| Crystal | Symmetry | Case | Theory | Calculated widest gap near the Fermi level [eV] | Calculated gap between filled and empty levels [eV] |
|---|---|---|---|---|---|
| VTiTaO6 | #102 | O_i[0], 36-atom cell | r²SCAN | 1.318 | 0.000 |